Simulation summary

cubic CdZnIn$_4$O$_8$ [F$\bar{4}$3m, cubic] by vdW-DF2 → computed band gap 1.0 eV